Computed values

According to revPBE0, ordered Ge0.5Si0.5C (P-6m2, No. 187) (+0.5% uniaxial deformation along [1-100]) has a calculated bandgap of 2.9 eV.
According to GAM, AgBaLuSe3 (Cmcm, No. 63) has a calculated bandgap of 1.7 eV.
According to r2SCAN, ordered Mg0.4Cd0.6Se0.4S0.6 (Cm, No. 8) has a calculated bandgap of 2.0 eV.
According to LDA, CaCu (Cmcm, No. 63) (in the unit cell of CaAu) has a calculated bandgap of 0.0 eV.
At the HSE06 level, Hf2In2O7 (C2/m, No. 12) shows a calculated bandgap of 4.3 eV.
At the HSE06 level, cadmium diarsenide (CdAs2) (I4122, No. 98) shows a calculated bandgap of 1.0 eV. As measured, it has a band gap of 1.0 eV (tetragonal).
According to r2SCAN, Sr2AlNbO6 (P4/mmm) (remark: doubtful: the cell's symmetry or starting geometry may have kept it from a lower structure) has a calculated bandgap of 0.8 eV.
At the DD-PBE0 level, LiSeTeY (P3m1, No. 156) shows a calculated bandgap of 2.6 eV.
According to HSE06, BaCuGe (P-6m2, No. 187) has a calculated bandgap of 0.0 eV.
At the optB88-vdW level, ordered Sn2.5Ge0.5C2 (I-4, No. 82) shows a calculated bandgap of 0.2 eV.
At the PBEsol level, PtGe2 (Pnnm) (+2% biaxial strain in the (001) plane, other dimensions held) shows a calculated bandgap of 0.0 eV. When unstrained PtGe2 (Pnnm) is measured, the band gap is 0 eV (metallic, no gap).
At the HSE06 level, AlHfO6Ta (P42nm, No. 102) shows a calculated bandgap of 4.5 eV.
According to WC, S2Sc3 (R-3m, No. 166) has a calculated bandgap of 0.0 eV.
At the r2SCAN level, Pd10TaV (C2/m, No. 12) (in the unit cell of HfTaPd10) shows a calculated bandgap of 0.0 eV.
According to DD-r²SCANH, ordered ZnS0.2Te0.8 (R3m, No. 160) has a calculated bandgap of 1.7 eV.
At the r²SCAN+rVV10 level, Al5CoTaTi (P4/mmm, No. 123) (in the unit cell of TiTaNbAl5) shows a calculated bandgap of 0.0 eV.
According to optB86b-vdW, BrCl3I8 (P1, No. 1) ((100) biaxial strain, ε = -0.75%) has a calculated bandgap of 1.4 eV.
According to LDA, In3Te4 (R-3m, No. 166) ((0001) biaxial strain, ε = +1%) has a calculated bandgap of 0.0 eV.
According to r²SCAN+D3(BJ), Mo2S2Se4W (Cm, No. 8) (+1.2% uniaxial deformation along [010]) has a calculated bandgap of 1.0 eV.
According to SCAN0, Hg5MgSe4Te2 (P3m1, No. 156) (in the unit cell of MgCd5Se4Te2) has a calculated bandgap of 0.6 eV.
According to LDA, gallium(III) arsenide (GaAs) (C2/m, No. 12) (remark: doubtful: the gap is so narrow that the bands may be crossed or inverted) has a calculated bandgap of 0.1 eV. As measured, GaAs (F-43m) has a band gap of 1.43 eV (bulk).
According to HSE06, Al2N3Sc (I-4m2, No. 119) (external pressure of 10 GPa) has a calculated bandgap of 3.6 eV.
At the PBE0 level, BaF6FeIn (P3m1, No. 156) shows a calculated bandgap of 3.4 eV.
At the HSE06 level, WMoIrRh (Pmmm) shows a calculated bandgap of 0.0 eV.